Calculated properties

MgCrFe2B4 (space group Pmmm), substitutional C on the B site (C_B) (3-fold site), substitution level 1/16
functional: PBEsol+DMFT
long-time d-shell moment in the paramagnet (maximum over sites): 0.857 μ_B
maximum short-time (τ = 0) d-shell moment: 1.961 μ_B